First-principles data

| compound | system | theory | remark | ⁹¹Zr principal hyperfine coupling constant of smallest magnitude [MHz] | zirconium-91 principal hyperfine coupling (intermediate in magnitude) [MHz] | zirconium-91 principal hyperfine coupling (largest in magnitude) [MHz] |
|---|---|---|---|---|---|---|
| monoclinic ZrO2 | Ga at the Zr position complexed with Sc at the Zr position (Ga_Zr–Sc_Zr), charge -1, spin 1/2, about C1 symmetry, nucleus: Zr with 7 O at 2.05 to 2.28 Å, 2.28 Å from the atom with the most spin | HSE06 | this charge is never the stable one; the isotropic part is numerically unsure by about 3 MHz; the isotropic part lacks core polarization | 9.05 | 9.61 | 11.1 |